Simulation summary

We ran PBEsol on a substitutional Cr impurity at the W site (Cr_W) in MnN2W (P63/mmc, #194) (1 in 8) and found that its lattice parameter a is 2.813 Å, its c-axis length is 10.54 Å, its average bond length at the dopant site (6 nearest neighbors) is 2.094 Å and its relative variation of the volume per atom is -1.571 %.
When Bi substituting for P in EuAgP (P63/mmc) (1 in 8) is calculated with PBEsol, the lattice parameter a is 4.380 Å, the c-axis length is 7.834 Å, the average bond length at the dopant site (3 nearest neighbors) is 2.727 Å and the relative variation of the volume per atom is 3.676 %.